Relaxed structures from a DFT study of a free-standing (10-10) film of 12 cation layers cut from α (corundum, R-3c) Al2O3; indexed on a 4.8 × 4.8 × 13.0 Å cell, with 2 × (3 O replaced by 2 N) on each face per 62 Å² cell

They can include metastable forms, forms that only their symmetry keeps from distorting, and reference structures, such as a clean host or a free molecule. Many lattices were held, and may come from another functional. Learned potentials proposed many of the starting structures, and made any amorphous part.

A film (48 Al, 8 N and 60 O atoms), relaxed in r2SCAN+rVV10:
116
Lattice="4.7496 0 0 0 12.9631 0 0 0 30.9" pbc="T T F"
O 1.292 5.252 7.002
O 2.919 2.59 7.069
O 3.092 12.397 7.588
Al 2.408 1.097 7.762
Al 2.284 4.015 7.775
Al 1.942 6.496 7.966
Al 2.348 10.874 8.006
O 0.688 0.986 8.113
N 0.626 10.985 8.251
Al 4.513 12.518 8.795
N 3.123 5.414 8.88
N 1.004 7.712 8.889
Al 0.114 9.455 9.128
O 3.286 1.172 9.347
O 1.507 3.311 9.306
N 3.038 9.731 9.251
Al 0.065 2.199 9.4
Al 4.526 6.383 9.506
Al 2.362 4.602 10.541
Al 2.251 8.365 10.49
O 0.813 1.139 10.644
O 3.81 3.271 10.595
O 3.985 11.935 10.648
Al 2.402 1.954 10.734
O 0.718 5.453 10.742
O 3.814 7.501 10.659
O 0.926 9.738 10.742
Al 2.461 10.912 10.774
O 1.649 3.286 11.896
Al 0.01 0.242 11.956
Al 4.73 4.098 12.004
O 3.267 5.38 12.009
O 3.141 9.736 11.965
O 1.463 11.884 11.99
Al 4.691 6.754 12.084
O 1.584 7.584 12.106
Al 0.02 10.569 12.074
O 3.13 1.102 12.162
O 0.691 5.411 13.275
O 4.028 11.896 13.255
O 0.926 1.081 13.388
Al 2.365 2.419 13.4
Al 2.336 6.234 13.37
O 3.782 7.564 13.432
Al 2.357 8.872 13.384
Al 2.374 12.748 13.392
O 4.019 3.245 13.498
O 0.725 9.732 13.536
O 1.606 7.561 14.641
O 3.099 1.086 14.661
Al 4.746 1.916 14.752
O 1.443 3.248 14.764
Al 4.727 4.564 14.764
Al 4.722 8.416 14.789
O 3.275 9.732 14.77
Al 4.736 11.054 14.771
O 3.076 5.401 14.857
O 1.639 11.891 14.872
O 4.015 3.246 16.027
O 0.7 9.736 16.042
Al 2.371 0.258 16.146
Al 2.362 4.083 16.129
O 0.901 5.405 16.13
Al 2.348 6.72 16.111
Al 2.352 10.573 16.136
O 3.817 11.889 16.135
O 0.724 1.087 16.237
O 3.981 7.576 16.259
O 3.1 5.404 17.364
O 1.644 11.891 17.401
O 3.301 1.093 17.511
Al 0 2.389 17.507
Al 4.733 6.264 17.516
O 1.407 7.573 17.468
Al 4.71 8.903 17.53
Al 4.74 12.718 17.499
O 1.654 3.241 17.644
O 3.065 9.725 17.625
O 0.756 1.072 18.736
Al 2.395 4.568 18.825
O 3.959 7.553 18.794
Al 2.316 8.383 18.815
Al 2.386 1.932 18.943
O 3.839 3.253 18.909
O 0.768 5.401 18.934
O 0.892 9.757 18.891
Al 2.355 11.039 18.895
O 4.024 11.851 19.003
Al 0.088 4.225 20.125
Al 0.027 0.22 20.164
O 3.302 5.399 20.159
O 1.44 7.636 20.241
O 3.093 9.684 20.158
O 3.188 1.035 20.255
O 1.611 3.202 20.251
O 1.435 11.866 20.304
Al 4.626 6.772 20.41
Al 4.737 10.535 20.358
Al 2.152 8.754 21.394
Al 2.44 12.938 21.499
O 0.912 1.002 21.551
N 0.664 5.405 21.649
O 3.882 11.826 21.594
Al 2.49 5.682 21.773
N 3.38 7.425 22.011
N 0.75 9.724 22.02
Al 2.14 2.62 22.104
N 3.002 4.153 22.65
O 3.064 1.188 22.786
Al 4.724 4.262 22.894
Al 4.317 8.642 22.933
Al 0.035 1.077 23.137
Al 4.66 11.122 23.124
O 0.718 2.739 23.312
O 0.549 12.547 23.829
O 3.668 9.886 23.898

A film (48 Al, 8 N and 60 O atoms), relaxed in r2SCAN+rVV10:
116
Lattice="4.7496 0 0 0 12.9631 0 0 0 30.9" pbc="T T F"
O 1.303 5.246 7.019
O 2.934 2.586 7.086
O 3.106 12.392 7.603
Al 2.421 1.091 7.776
Al 2.296 4.01 7.791
Al 1.953 6.49 7.983
Al 2.362 10.869 8.023
O 0.701 0.982 8.126
N 0.641 10.982 8.273
Al 4.526 12.515 8.814
N 3.135 5.408 8.896
N 1.015 7.707 8.905
Al 0.126 9.45 9.145
O 1.518 3.306 9.321
N 3.05 9.724 9.267
O 3.297 1.167 9.362
Al 0.076 2.195 9.414
Al 4.537 6.378 9.523
Al 2.263 8.36 10.508
O 3.82 3.266 10.61
Al 2.372 4.596 10.557
O 0.823 1.132 10.657
Al 2.412 1.948 10.749
O 3.826 7.495 10.678
O 3.994 11.929 10.665
O 0.728 5.448 10.758
O 0.937 9.731 10.76
Al 2.471 10.906 10.79
O 1.658 3.279 11.911
Al 0.019 0.236 11.971
Al 4.74 4.091 12.019
O 3.277 5.373 12.026
O 3.151 9.73 11.983
O 1.473 11.877 12.006
Al 4.701 6.748 12.103
O 1.595 7.577 12.125
Al 0.03 10.562 12.093
O 3.14 1.095 12.177
O 0.701 5.405 13.291
O 4.038 11.889 13.272
O 0.936 1.074 13.402
Al 2.375 2.412 13.414
Al 2.346 6.228 13.387
Al 2.367 8.867 13.403
Al 2.383 12.74 13.409
O 4.028 3.239 13.513
O 3.792 7.558 13.451
O 0.734 9.726 13.555
O 3.108 1.079 14.675
O 1.616 7.555 14.661
Al 0.005 1.907 14.767
O 1.453 3.241 14.778
Al 4.738 4.557 14.779
Al 4.732 8.411 14.809
O 3.285 9.725 14.79
Al 4.745 11.049 14.79
O 3.087 5.395 14.875
O 1.648 11.884 14.889
O 4.026 3.24 16.041
Al 2.374 4.075 16.141
O 0.913 5.399 16.147
Al 2.357 6.715 16.131
O 0.709 9.729 16.063
Al 2.378 0.251 16.162
Al 2.362 10.566 16.158
O 3.825 11.882 16.153
O 0.733 1.081 16.251
O 3.992 7.57 16.282
O 3.113 5.398 17.381
O 1.649 11.883 17.419
O 3.308 1.09 17.517
Al 0.009 2.375 17.52
Al 4.744 6.259 17.529
O 1.417 7.565 17.495
Al 4.744 12.709 17.524
Al 4.718 8.9 17.551
O 3.07 9.715 17.647
O 1.665 3.235 17.66
O 0.757 1.069 18.753
Al 2.41 4.551 18.833
O 3.965 7.545 18.822
Al 2.323 8.383 18.844
O 3.857 3.251 18.923
O 0.782 5.4 18.949
O 0.897 9.737 18.922
Al 2.354 11.042 18.922
Al 2.39 1.919 18.956
O 4.03 11.833 19.012
Al 0.116 4.215 20.124
Al 0.026 0.218 20.198
O 3.185 1.005 20.229
O 3.302 5.386 20.175
O 3.092 9.674 20.179
O 1.645 3.22 20.273
O 1.464 7.606 20.289
O 1.428 11.862 20.321
Al 4.622 6.773 20.421
Al 4.73 10.548 20.38
Al 2.145 8.782 21.429
Al 2.433 0.019 21.516
O 0.892 0.999 21.579
O 3.858 11.83 21.596
N 0.618 5.412 21.664
Al 2.42 5.773 21.706
N 3.366 7.427 22.047
N 0.73 9.73 22.041
Al 2.03 2.652 22.191
O 2.97 4.259 22.565
O 3.061 1.259 22.751
Al 4.666 4.294 22.929
Al 4.305 8.657 22.957
Al 4.61 11.155 23.14
Al 0.02 1.158 23.219
N 0.694 2.837 23.436
O 3.609 9.899 23.881
O 0.472 12.57 23.86

A film (48 Al, 8 N and 60 O atoms), relaxed in r2SCAN+rVV10:
116
Lattice="4.7496 0 0 0 12.9631 0 0 0 30.8" pbc="T T F"
O 2.841 2.552 7.003
O 1.228 5.223 6.989
N 3.066 12.284 7.431
Al 2.392 1.001 7.646
Al 2.233 3.966 7.726
Al 1.927 6.465 7.912
Al 2.289 10.826 7.938
O 0.684 0.901 8.115
O 0.594 10.863 8.302
Al 4.403 12.47 8.676
N 3.103 5.392 8.826
N 0.989 7.696 8.821
Al 0.044 9.349 9.161
N 2.991 9.71 9.203
O 3.266 1.16 9.286
Al 0.058 2.141 9.35
O 1.483 3.292 9.27
Al 4.518 6.34 9.439
Al 2.246 8.349 10.446
O 3.802 3.261 10.545
Al 2.355 4.574 10.487
O 0.808 1.154 10.636
O 3.837 7.516 10.579
O 4.018 11.902 10.592
Al 2.399 1.94 10.667
O 0.716 5.448 10.688
O 0.926 9.735 10.692
Al 2.49 10.907 10.743
Al 0.013 0.24 11.909
O 1.654 3.289 11.854
Al 4.728 4.079 11.944
O 3.271 5.385 11.946
O 3.155 9.722 11.918
O 1.481 11.871 11.943
Al 4.696 6.739 12.025
O 1.59 7.577 12.047
Al 0.034 10.571 12.035
O 3.13 1.09 12.112
O 0.695 5.407 13.221
O 4.038 11.887 13.206
O 0.931 1.069 13.347
Al 2.368 2.412 13.342
Al 2.343 6.222 13.317
Al 2.368 8.864 13.339
Al 2.382 12.746 13.346
O 4.023 3.239 13.446
O 3.79 7.557 13.375
O 0.736 9.723 13.487
O 3.106 1.078 14.612
O 1.616 7.553 14.588
Al 0.002 1.907 14.703
O 1.45 3.241 14.712
Al 4.737 4.555 14.708
Al 4.731 8.408 14.738
O 3.286 9.723 14.722
Al 4.746 11.048 14.728
O 3.085 5.394 14.805
O 1.649 11.881 14.824
O 4.024 3.24 15.975
O 0.71 9.727 15.995
Al 2.377 0.251 16.097
Al 2.372 4.073 16.072
O 0.911 5.398 16.078
Al 2.356 6.713 16.061
Al 2.362 10.566 16.092
O 3.824 11.881 16.088
O 0.731 1.08 16.188
O 3.991 7.568 16.211
O 3.112 5.398 17.312
O 1.416 7.564 17.425
O 1.648 11.882 17.353
O 3.306 1.09 17.452
Al 0.008 2.375 17.454
Al 4.744 6.258 17.46
Al 4.718 8.899 17.483
Al 4.743 12.71 17.458
O 1.664 3.235 17.594
O 3.071 9.714 17.579
O 0.756 1.069 18.688
Al 2.41 4.551 18.765
O 3.965 7.545 18.752
Al 2.323 8.383 18.775
Al 2.389 1.919 18.89
O 3.857 3.252 18.857
O 0.782 5.4 18.882
O 0.897 9.737 18.854
Al 2.354 11.042 18.855
O 4.03 11.833 18.946
Al 0.026 0.218 20.133
Al 0.116 4.215 20.057
O 3.302 5.387 20.108
O 3.092 9.674 20.111
O 3.185 1.006 20.163
O 1.645 3.22 20.207
O 1.464 7.606 20.22
Al 4.731 10.548 20.311
O 1.428 11.862 20.255
Al 4.623 6.773 20.353
Al 2.434 0.019 21.45
Al 2.145 8.781 21.36
O 0.893 1 21.513
O 3.859 11.831 21.529
N 0.619 5.412 21.598
Al 2.421 5.773 21.639
N 3.366 7.426 21.978
N 0.73 9.73 21.973
Al 2.031 2.651 22.125
O 2.972 4.259 22.497
O 3.062 1.258 22.685
Al 4.668 4.294 22.863
Al 4.304 8.657 22.888
Al 4.611 11.155 23.072
Al 0.021 1.158 23.153
N 0.696 2.837 23.37
O 3.607 9.9 23.811
O 0.473 12.569 23.793

A film (48 Al, 8 N and 60 O atoms), relaxed in r2SCAN+rVV10:
116
Lattice="4.7496 0 0 0 12.9631 0 0 0 31" pbc="T T F"
N 1.634 9.319 6.999
Al 4.609 9.489 7.071
O 1.262 6.011 7.625
N 4.054 11.122 7.696
Al 2.13 7.731 7.79
N 3.972 7.929 7.967
Al 2.345 10.636 8.065
Al 2.093 4.614 8.187
O 3.747 1.038 9.113
N 1.693 3.168 9.115
O 3.381 5.26 9.129
Al 4.744 6.43 9.119
Al 4.541 12.29 9.064
O 1.547 11.815 9.176
O 1.338 7.74 9.438
Al 0.204 2.267 9.57
Al 4.532 8.884 9.587
O 2.935 9.747 9.653
Al 2.592 1.79 10.486
O 0.975 1.064 10.632
O 3.894 7.546 10.641
O 3.893 3.184 10.688
Al 2.443 4.512 10.687
O 0.809 5.45 10.68
Al 2.268 11.09 10.745
Al 2.264 8.453 10.831
O 0.779 9.759 10.815
O 3.959 11.892 10.79
O 1.691 3.288 11.899
Al 0.076 0.253 12.01
Al 0.062 4.092 12.041
O 3.339 5.387 12.033
Al 4.732 6.703 12.042
O 3.191 1.085 12.123
O 3.019 9.745 12.07
O 1.426 11.894 12.119
O 1.594 7.562 12.235
Al 4.654 10.588 12.168
O 0.743 5.397 13.285
O 0.971 1.091 13.418
Al 2.407 2.407 13.356
Al 2.381 6.24 13.421
O 3.808 7.553 13.445
O 4.022 11.891 13.363
O 4.054 3.24 13.512
Al 2.34 8.888 13.526
Al 2.398 12.74 13.463
O 0.693 9.73 13.61
O 3.138 1.08 14.688
O 1.626 7.566 14.718
Al 0.038 1.912 14.796
O 1.477 3.235 14.767
Al 0.003 4.547 14.77
Al 4.724 8.405 14.822
O 3.104 5.392 14.887
O 3.283 9.725 14.87
Al 0.011 11.059 14.866
O 1.665 11.896 14.954
O 4.038 3.232 16.045
Al 2.385 4.069 16.133
O 0.908 5.403 16.13
O 0.73 9.736 16.113
Al 2.413 0.253 16.203
Al 2.349 6.723 16.178
Al 2.378 10.58 16.23
O 3.852 11.893 16.233
O 0.763 1.085 16.311
O 4.001 7.561 16.282
O 3.066 5.398 17.389
Al 0.022 2.388 17.536
Al 4.714 6.239 17.474
O 1.679 11.888 17.487
O 3.345 1.074 17.581
O 1.646 3.237 17.636
O 1.432 7.575 17.555
Al 0.006 8.888 17.578
Al 0.032 12.721 17.643
O 3.118 9.731 17.714
Al 2.277 4.54 18.832
O 3.968 7.566 18.765
O 0.815 1.079 18.877
O 3.799 3.233 18.88
O 0.643 5.383 18.93
Al 2.45 1.911 18.99
Al 2.357 8.424 18.959
O 0.964 9.74 18.966
Al 2.436 11.036 18.958
O 4.066 11.839 19.101
O 1.582 3.235 20.21
O 3.152 5.368 20.185
Al 4.637 6.674 20.169
Al 4.64 4.037 20.256
O 3.183 9.677 20.32
Al 0.068 10.614 20.313
O 1.518 11.942 20.312
O 3.349 1.099 20.367
O 1.517 7.581 20.359
Al 0.216 0.373 20.513
O 0.558 5.38 21.347
Al 2.155 6.243 21.414
Al 2.578 12.86 21.43
O 3.711 7.387 21.562
O 3.919 3.312 21.825
O 1.371 1.126 21.887
Al 2.164 2.837 21.937
Al 2.368 8.697 21.881
O 1.005 9.867 21.87
N 4.068 11.96 21.885
Al 4.466 10.512 22.812
Al 4.717 4.492 22.935
N 1.595 7.198 23.033
Al 4.503 7.396 23.21
N 1.676 4.006 23.305
O 3.634 9.116 23.375
Al 2.232 5.638 23.93
N 4.007 5.808 24.001

A film (48 Al, 8 N and 60 O atoms), relaxed in r2SCAN+rVV10:
116
Lattice="4.7496 0 0 0 12.9631 0 0 0 31" pbc="T T F"
N 3.196 2.851 7.002
Al 0.187 3.169 7.019
N 0.784 4.745 7.639
N 3.503 12.461 7.568
Al 2.713 1.196 7.703
O 0.898 1.685 7.87
Al 2.449 4.164 8.058
Al 2.553 11.076 8.112
Al 0.243 5.852 9.045
O 0.988 7.56 9.105
O 3.255 5.321 9.159
N 3.004 9.68 9.167
O 1.302 11.719 9.16
Al 4.53 12.633 9.173
O 3.49 1.268 9.389
Al 0.252 2.34 9.571
O 1.828 3.251 9.608
Al 4.515 8.781 9.58
Al 2.147 8.291 10.483
O 0.908 1.045 10.612
O 3.762 7.543 10.619
Al 2.502 4.598 10.719
O 0.819 9.666 10.727
Al 2.27 10.968 10.677
Al 2.524 1.961 10.807
O 3.998 3.26 10.777
O 0.82 5.408 10.752
O 3.902 11.922 10.757
O 3.041 9.771 11.928
Al 0.05 0.224 12.049
O 1.756 3.253 12.035
Al 4.676 6.737 11.989
Al 0.117 4.096 12.13
O 3.343 5.404 12.086
O 1.558 7.562 12.111
Al 4.668 10.569 12.088
O 1.406 11.862 12.054
O 3.181 1.076 12.227
O 0.742 5.399 13.32
O 4.017 11.881 13.33
O 0.964 1.063 13.448
Al 2.358 6.259 13.419
O 3.783 7.575 13.4
Al 2.341 8.891 13.371
Al 2.38 12.707 13.445
Al 2.431 2.39 13.502
O 0.695 9.725 13.542
O 4.077 3.231 13.576
O 3.136 1.071 14.73
O 1.615 7.567 14.659
Al 0.042 1.903 14.835
O 1.478 3.225 14.833
Al 4.745 4.556 14.807
Al 4.715 8.408 14.773
O 3.273 9.724 14.795
Al 0 11.045 14.825
O 3.096 5.402 14.896
O 1.654 11.881 14.932
O 4.035 3.237 16.081
O 0.904 5.414 16.143
Al 2.339 6.737 16.15
O 0.72 9.727 16.068
Al 2.407 0.233 16.217
Al 2.386 4.083 16.17
Al 2.374 10.559 16.182
O 3.846 11.878 16.211
O 0.759 1.073 16.329
O 3.994 7.569 16.254
O 3.058 5.407 17.399
Al 4.704 6.25 17.474
O 1.425 7.583 17.532
Al 4.749 8.891 17.545
O 1.67 11.877 17.466
O 3.34 1.064 17.59
Al 0.019 2.383 17.562
Al 0.024 12.712 17.631
O 1.641 3.237 17.658
O 3.109 9.726 17.682
O 3.963 7.568 18.75
Al 2.269 4.545 18.844
O 0.81 1.078 18.882
O 3.793 3.234 18.894
O 0.636 5.39 18.932
Al 2.35 8.424 18.939
O 0.956 9.74 18.942
Al 2.428 11.032 18.934
Al 2.444 1.912 18.995
O 4.057 11.832 19.083
O 1.574 3.239 20.221
O 3.147 5.373 20.19
Al 4.63 6.679 20.162
Al 4.633 4.041 20.265
O 1.513 7.584 20.346
O 3.176 9.677 20.298
Al 0.062 10.613 20.293
O 1.512 11.94 20.297
O 3.344 1.099 20.367
Al 0.21 0.373 20.515
O 0.551 5.387 21.349
Al 2.147 6.252 21.41
Al 2.571 12.855 21.419
O 3.706 7.396 21.553
O 3.912 3.316 21.833
O 1.367 1.122 21.887
Al 2.156 2.838 21.945
Al 2.364 8.703 21.865
O 1 9.868 21.852
N 4.064 11.959 21.871
Al 4.466 10.515 22.799
Al 4.711 4.498 22.939
N 1.59 7.207 23.026
Al 4.497 7.404 23.201
N 1.669 4.01 23.311
O 3.63 9.123 23.364
Al 2.225 5.647 23.927
N 4 5.819 23.998

A film (48 Al, 8 N and 60 O atoms), relaxed in r2SCAN+rVV10:
116
Lattice="4.7496 0 0 0 12.9631 0 0 0 31.3" pbc="T T F"
N 3.122 2.821 6.977
Al 0.147 2.993 7.048
O 3.492 12.479 7.61
N 0.704 4.628 7.668
Al 2.625 1.235 7.771
N 0.782 1.432 7.948
Al 2.412 4.14 8.039
Al 2.658 11.084 8.171
Al 0.217 5.798 9.035
O 3.211 5.321 9.147
O 1.007 7.512 9.09
N 3.06 9.639 9.099
O 1.372 11.731 9.117
Al 0.008 12.898 9.106
O 3.416 1.245 9.419
Al 0.224 2.388 9.565
O 1.821 3.252 9.628
Al 4.552 8.742 9.553
Al 2.164 8.263 10.461
O 0.86 1.054 10.625
O 3.78 7.536 10.608
Al 2.49 4.596 10.715
O 0.861 9.657 10.673
Al 2.311 10.986 10.674
O 3.945 11.923 10.668
Al 2.491 1.959 10.811
O 3.976 3.265 10.79
O 0.799 5.399 10.76
O 3.065 9.764 11.883
Al 0.021 0.212 12.03
O 1.738 3.249 12.046
Al 4.681 6.724 11.981
Al 4.694 10.565 12.033
O 1.414 11.859 12.022
Al 0.104 4.092 12.14
O 3.333 5.401 12.088
O 1.566 7.556 12.097
O 3.158 1.069 12.219
O 0.738 5.398 13.33
Al 2.35 8.885 13.337
O 4.01 11.871 13.279
O 0.945 1.057 13.436
Al 2.36 6.252 13.423
O 3.787 7.567 13.388
Al 2.371 12.71 13.414
Al 2.418 2.388 13.502
O 0.703 9.716 13.499
O 4.066 3.232 13.585
O 3.124 1.069 14.71
O 1.623 7.556 14.656
O 3.275 9.715 14.749
Al 0.03 1.9 14.822
O 1.474 3.228 14.839
Al 0.001 4.555 14.823
Al 4.722 8.398 14.759
Al 4.74 11.036 14.78
O 3.099 5.401 14.911
O 1.644 11.869 14.882
O 0.712 9.709 16.026
O 4.035 3.239 16.089
Al 2.365 10.547 16.128
Al 2.388 0.214 16.173
Al 2.391 4.084 16.176
O 0.916 5.402 16.181
Al 2.355 6.729 16.154
O 3.833 11.875 16.155
O 0.751 1.074 16.306
O 4.008 7.556 16.258
O 3.088 5.4 17.428
O 1.645 11.868 17.395
O 3.319 1.071 17.536
Al 4.729 6.245 17.533
Al 4.732 8.888 17.516
Al 0.016 2.382 17.565
O 1.432 7.549 17.551
O 3.079 9.694 17.605
Al 0.008 12.71 17.594
O 1.65 3.245 17.662
O 0.764 1.085 18.846
O 3.981 7.553 18.779
Al 2.405 1.893 18.872
O 3.811 3.249 18.924
Al 2.333 4.545 18.881
Al 2.347 8.414 18.912
O 0.914 9.704 18.894
Al 2.389 11.026 18.851
O 4.002 11.834 18.978
O 0.705 5.42 19.054
O 3.114 9.712 20.122
O 1.584 3.265 20.186
O 3.257 5.38 20.238
Al 0.009 10.668 20.24
O 1.472 11.903 20.182
Al 4.689 4.078 20.321
Al 4.696 6.748 20.254
O 3.272 1.164 20.364
O 1.567 7.569 20.504
Al 0.161 0.372 20.599
Al 2.451 12.722 21.44
Al 2.381 2.342 21.514
Al 2.336 6.199 21.532
O 3.727 7.525 21.549
O 0.656 5.386 21.629
Al 2.384 9.026 21.634
O 0.818 9.831 21.724
N 4.009 11.896 21.693
O 3.78 3.377 21.882
N 1.268 1.021 21.983
Al 4.346 10.523 22.787
Al 4.295 4.621 23.014
N 3.005 5.926 23.317
N 3.17 9.31 23.314
Al 3.931 7.652 23.381
O 0.658 7.327 24.198
O 0.624 4.412 24.323
Al 1.499 5.861 24.272
